First-principles data

Formula, System, Functional, Remark, Mean CN_eff(Sm), avg. bond length (Sm) [Å], Average Bader effective charge of Sm [e], Shortest Sm–Sm distance [Å], Closest Sm-to-O-vacancy distance [Å], Mean bond-vector change far from the dopant atoms [Å]
"slab model of the monoclinic Hf0.5Zr0.5O2 (001) surface (P21/c, free-standing, 6 cation layers)", "Hf and Zr in alternate planes, 2×1 cell, bare, doped with 2 Sm for Hf and 1 O vacancy per 53 Å² cell, dopants in the middle layers", r2SCAN+rVV10, not checked against measurements, 6.75, 2.365, 2.16, 4.86, 2.14, 0.15